* V<sub>3</sub>Au<sub>2</sub> (I4/mmm), dilute As dopant: DFT (r2SCAN) (remark: it replaces V) enthalpy of dissolution per solute atom at saturation 1.34 eV, relaxation volume ΔV<sub>rel</sub> 4.3 Å³ per solute atom
* Sr3Ga4O9 (P-1), Sr on Ga's site, site 2i at 0.25 0.75 0.44: hybrid DFT (HSE06) (0/-) level relative to the valence band maximum 1.98 eV, (0/-) level's depth below the conduction band minimum 2.71 eV
* Ba<sub>2</sub>Cu<sub>2</sub>Cd<sub>2</sub>S<sub>5</sub> (C2/m), vacant sulfur site, 2a (0, 0, 0), allowed μ<sub>i</sub> giving the lowest defect ΔH<sub>f</sub>: r2SCAN with HSE06 band edges (remark: further charges may be stable) formation energy with the Fermi level at midgap 2.21 eV
* cubic Laves phase ZrFe<sub>2</sub>, (110) surface, top layer half a plane of Fe, then ZrFe: DFT (r2SCAN) mean E<sub>surf</sub> 2.49 J/m^2, average tensile surface stress (τ<sub>11</sub> + τ<sub>22</sub>)/2 1.5 N/m
* YPd5Al2 (I4/mmm), (101) surface, ending in Pd over Pd and Al: DFT (r2SCAN) WF 4.45 eV
* NbVO<sub>4</sub> (I4<sub>1</sub>md), (100) surface, top layer O, then NbVO<sub>2</sub>, from the bulk band edges: r2SCAN+U CBM depth below vacuum 4.91 eV
* Fe3CoSi4 (R3), (10-11) surface, ending in Fe over Si and FeSi and, on the other side, ending in Fe over Si and CoSi: DFT (r2SCAN) mean E<sub>surf</sub> 2.15 J/m^2, average tensile surface stress (τ<sub>11</sub> + τ<sub>22</sub>)/2 1.6 N/m
* PbPt<sub>2</sub>O<sub>4</sub> (P-1), (10-1) surface, top layer O, then O and 2 Pt: DFT (r2SCAN) WF 6.17 eV
* SnPO<sub>3</sub>F (P2<sub>1</sub>/c), interstitial tin, Δμ at the growth limit of lowest defect ΔH<sub>f</sub>: r2SCAN+rVV10 with HSE06 band edges charge-state +4 formation energy (E<sub>F</sub> at the VB maximum) -2.70 eV, charge-state +3 formation energy (E<sub>F</sub> at the VB maximum) -1.74 eV, charge-state +2 formation energy (E<sub>F</sub> at the VB maximum) -1.61 eV, charge-state +1 formation energy (E<sub>F</sub> at the VB maximum) 1.16 eV, charge-state 0 formation energy (E<sub>F</sub> at the VB maximum) 2.64 eV, charge-state -1 formation energy (E<sub>F</sub> at the VB maximum) 5.59 eV
* wurtzite GaN (P6<sub>3</sub>mc), lithium substitutional on gallium adjacent to a carbon substitutional on gallium: hybrid DFT (HSE06) (remark: the host may rearrange around C_Ga–Li_Ga(+2)) M<sub>tot</sub> (q = +2) 1 μ_B
* LaP7 (P21/c), (010) surface, ending in P over P, P and La, from the bulk band edges: DFT (r2SCAN) E<sub>vac</sub> − E<sub>VBM</sub> 4.98 eV
* SrNiF6 (R-3m), Nd on Sr's site: r2SCAN with HSE06 band edges (remark: further charges may be stable) number of unpaired electrons outside 4f shells in charge state +1 0.00, number of unpaired electrons outside 4f shells in charge state 0 1
* NbVCAs (P63/mmc), random alloy: DFT (r2SCAN) cell volume per atom 13.1 Å3/atom
* RuPS (P2<sub>1</sub>/c), neutral vacant ruthenium site, under ruthenium-rich conditions: DFT (r2SCAN) defect formation energy 4.61 eV
* rutile GeO<sub>2</sub> (P4<sub>2</sub>/mnm), gold diffusing interstitially, q=+3: hybrid DFT (HSE06) migration barrier along [0 0 1] 0.81 eV
* MgAl<sub>2</sub>O<sub>4</sub> spinel, aluminum antisite on the magnesium site: hybrid DFT (HSE06) (remark: further charges may be stable) (+/0) level relative to the valence band maximum 7.09 eV, (+/0) level's depth below the conduction band minimum 0.09 eV
* beta-Ga<sub>2</sub>O<sub>3</sub> (C2/m), bromine substitutional on oxygen, on the 4i (0.16, 0, 0.61) site: hybrid DFT (HSE06) (remark: further charges may be stable) (+/0) level relative to the valence band maximum 4.18 eV, (+/0) level's depth below the conduction band minimum 0.03 eV
* La2ScRhO6 (P21/c), (10-1) surface, ending in 2 O over O: DFT (r2SCAN) offset of the empty surface band minimum below the bulk CBM 1.07 eV, isotropic part of the surface stress tensor (positive for tension) 0.8 N/m
* Ag<sub>4</sub>(SO<sub>4</sub>)Te (P2<sub>1</sub>3), (100) surface, top layer 2 O, then Ag: DFT (r2SCAN) energy of filled surface states above the top of the valence band 0.18 eV, isotropic part of the surface stress tensor (positive for tension) 0.4 N/m
* chalcopyrite CuAlS<sub>2</sub>, vacant aluminum site: hybrid DFT (HSE06) (remark: further charges may be stable) (0/-) level relative to the valence band maximum 0.65 eV, (0/-) level's depth below the conduction band minimum 2.51 eV, (-/2-) level relative to the valence band maximum 1.23 eV, (-/2-) level's depth below the conduction band minimum 1.92 eV, (2-/3-) level relative to the valence band maximum 1.69 eV, (2-/3-) level's depth below the conduction band minimum 1.46 eV
* Li<sub>4</sub>Ca<sub>2</sub>MgSi<sub>2</sub>N<sub>6</sub> (C2/m), europium substitutional on calcium, Δμ at the growth limit of lowest defect ΔH<sub>f</sub>: r2SCAN with HSE06 band edges charge-state +2 formation energy (E<sub>F</sub> at the VB maximum) -1.11 eV, charge-state +1 formation energy (E<sub>F</sub> at the VB maximum) -1.50 eV, charge-state 0 formation energy (E<sub>F</sub> at the VB maximum) 0.55 eV, charge-state -1 formation energy (E<sub>F</sub> at the VB maximum) 4.98 eV
* Ca<sub>2</sub>Rh<sub>4</sub>ZnGa<sub>3</sub> (P-4m2), (001) surface, top layer half a plane of Ca, then Ga and, on the other side, top layer half a plane of Ca, then Rh: DFT (r2SCAN) mean E<sub>surf</sub> 1.41 J/m^2, average tensile surface stress (τ<sub>11</sub> + τ<sub>22</sub>)/2 0.2 N/m
* double perovskite Ba<sub>2</sub>MgWO<sub>6</sub>, vacant oxygen site, Δμ at the growth limit of lowest defect ΔH<sub>f</sub>: r2SCAN with HSE06 band edges (remark: further charges may be stable) charge-state +2 formation energy (E<sub>F</sub> at the VB maximum) -4.95 eV, charge-state +1 formation energy (E<sub>F</sub> at the VB maximum) -1.76 eV, charge-state 0 formation energy (E<sub>F</sub> at the VB maximum) 2.23 eV
* CdGa<sub>4</sub>Sb<sub>4</sub>Se (R3m), (01-120) surface, top layer CdGa<sub>4</sub>Sb<sub>4</sub>, then Se, from the bulk band edges: r2SCAN+rVV10 E<sub>vac</sub> − E<sub>VBM</sub> 4.73 eV
* MAX-phase Hf<sub>2</sub>AlC, neutral vacant aluminum site, under aluminum-rich conditions: DFT (r2SCAN) unrelaxed E<sub>form</sub> 3.12 eV
* tetragonal SnO, interstitial hydrogen adjacent to a nitrogen substitutional on oxygen: hybrid DFT (HSE06) pairing energy (energy cost of separating the pair) for p-type limit, E<sub>F</sub> = E<sub>v</sub> 0.76 eV, pairing energy (energy cost of separating the pair) for E<sub>F</sub> = E<sub>v</sub> + E<sub>g</sub>/2 0.76 eV, pairing energy (energy cost of separating the pair) for n-type limit, E<sub>F</sub> = E<sub>c</sub> 0.76 eV, pairing energy (energy cost of separating the pair) for neutral pair from neutral constituents 1.38 eV
* Zr<sub>4</sub>GaC<sub>3</sub> (P6<sub>3</sub>/mmc), (10-10) surface, top layer Ga (out of Zr<sub>2</sub>GaC<sub>2</sub>), then 2 Zr (out of Zr<sub>4</sub>C<sub>2</sub>), 2 C (out of Zr<sub>2</sub>GaC<sub>2</sub>), Zr<sub>2</sub>Ga (out of Zr<sub>2</sub>GaC<sub>2</sub>), Zr<sub>2</sub>C<sub>2</sub> (out of Zr<sub>4</sub>C<sub>2</sub>), Zr<sub>2</sub>C<sub>2</sub> (out of Zr<sub>2</sub>GaC<sub>2</sub>) and Zr<sub>2</sub>GaC<sub>2</sub>: DFT (r2SCAN) WF 3.42 eV
* HgGa<sub>4</sub>Sb<sub>4</sub>Te (R3m), lanthanum substitutional on mercury: hybrid DFT (HSE06) (+/0) level relative to the valence band maximum 0.57 eV, (+/0) level's depth below the conduction band minimum 0.00 eV
* Ag(AsF<sub>6</sub>)<sub>2</sub> (P-1), (100) surface, top layer F, then 2 F: r2SCAN+rVV10 isotropic part of the surface stress tensor (positive for tension) 0.2 N/m
* VSiO(PO<sub>4</sub>)<sub>2</sub> (P4/ncc), neutral vacant vanadium site, under vanadium-rich conditions: r2SCAN+U defect formation energy 11.63 eV
* WGe<sub>2</sub> (I4/mmm), (110) surface, top layer WGe<sub>2</sub>, then WGe<sub>2</sub>: DFT (r2SCAN) outward relaxation of surface W atoms relative to the slab center -0.18 Å, outward relaxation of surface Ge atoms relative to the slab center 0.11 Å
* Cu3PSe3S (Cm), (110) surface, ending in half a plane of Cu over Se, Cu and S, from the bulk band edges: DFT (r2SCAN) E<sub>vac</sub> − E<sub>VBM</sub> 4.62 eV